DFT results

| compound | space group | system | functional | spacing of the Ge-Ge neighbours stretched most by the load at 27.5% strain in tension [Å] |
|---|---|---|---|---|
| germanium (Ge) | Fd-3m | [221] tensile deformation with full transverse and shear relaxation | r²SCAN | 3.181 |